Calculated properties

1. Ce2PdGa12 [P4/nbm]: r²SCAN largest spin moment within a sphere 0.99 μB, best other order less best altermagnet -4.4 meV per magnetic atom
2. Ca3Mg2In4 [C2/m]: r²SCAN permittivity at 633 nm (ε1) -9.0, permittivity at 633 nm (ε2) 23
3. trigonal HgAsP [No. 156]: r2SCAN+rVV10 electron density of states mass 0.59 m_e, effective density of conduction states at 300 K 1.1e+19 per cm³, distance to the next conduction band 1.01 eV, hole mass 0.33 m_e, hole density of states mass 2.3 m_e, effective density of valence states at 300 K 8.7e+19 per cm³
4. triclinic C₁₂H₁₀O₂ [No. 2]: r2SCAN+rVV10 electrons per atom (filled shells, C 2p) 2.7, band centre from the valence band top (filled shells, C 2p) -4.92 eV, electrons per atom (filled shells, H 1s) 0.7, band centre from the valence band top (filled shells, H 1s) -5.43 eV, electrons per atom (filled shells, O 2p) 4.4, band centre from the valence band top (filled shells, O 2p) -4.26 eV
5. triclinic Au₂Br₃Cl [No. 2]: r2SCAN+rVV10 energy above hull 46 meV/atom, cohesive energy 2.40 eV/atom, density 6.77 g/cm³, formation energy with spin-orbit coupling -0.169 eV/atom
6. orthorhombic sodium nickel trifluoride [No. 63]: r2SCAN+U electron mass (along a) 4.5 m_e, electron mass (along b) 9.2 m_e
7. tetragonal SrMnFeC₂ [No. 119]: r²SCAN net moment 0.21 μB/atom
8. triclinic CuHTe [No. 2]: r2SCAN+rVV10 absorption of a small sphere in water (400 to 700 nm) 19 μm²/μm³, absorption of a small sphere in water (700 to 1350 nm) 13 μm²/μm³
9. trigonal CaMg₅As₄ [No. 164]: r²SCAN bulk modulus 57 GPa
10. monoclinic Na₃Cu(CO₃)(PO₄) [No. 11]: r2SCAN+U computed least direct gap 2.42 eV
11. Ra2Ce2O5 [Pbam]: r2SCAN+U mean Bader charge (Ra) 1.54 e, mean Bader charge (Ce) 2.00 e, mean Bader charge (O) -1.42 e
12. YRe2 [P63/mmc]: r²SCAN volume 18.6 Å³/atom
13. orthorhombic Y₂Mg₃Al₂ [No. 65]: r²SCAN resistivity times mean free path along worst axis 41.1 ×10⁻¹⁶ Ω m²
14. monoclinic Bi₂RhS₄ [No. 12]: r²SCAN band centre from the Fermi level (filled shells, S 3p) -4.10 eV
15. orthorhombic RuIr [No. 59]: r²SCAN interband ε2 (3 eV) 29, interband ε2 (5 eV) 8.8
16. monoclinic Rb₂KPaS₄ [No. 10]: r2SCAN+rVV10 field gradient Vzz (K) -2.00 ×10²¹ V/m², field gradient's asymmetry (K) 0.83, quadrupole coupling size (K) 2.91 MHz, highest NQR line (K) 1.61 MHz, field gradient Vzz (Pa) 30.5 ×10²¹ V/m², field gradient's asymmetry (Pa) 0.89